Simulation summary

Crystal, Symmetry, System, Theory, Result, experiment
gamma-InSe, R3m, -, QSGW with the vertex, quasiparticle band gap from QSGW including vertex corrections 1.48 eV; Eg^dir (QSGW + vertex) 1.48 eV, "band gap 1.25 eV (γ, single crystal, 298 K, PL peak energy, exfoliated multilayer flake about 20 nm thick, photoluminescence), smallest direct gap 1.35 eV (rhombohedral)"
MoOsB₄ (molybdenum osmium boride), Pmm2, -, r2SCAN, volumetric mass density 9.88 g/cm³; formation energy with respect to competing phases 66 meV/atom; cohesive energy (E_coh) 6.73 eV per atom; density of states at the Fermi level 0.33 per eV per atom, -
RbLaIr₄Ge₂Si₂, P4/mmm, (0 0 1)-oriented surface, r2SCAN, surface energy 0.37 J m⁻², -
Cs8Hf2Zr2Ti11GeO35Te, P1, -, r2SCAN, volumetric mass density 4.34 g/cm³; formation energy with respect to competing phases 31 meV/atom; cohesive energy (E_coh) 6.15 eV per atom, -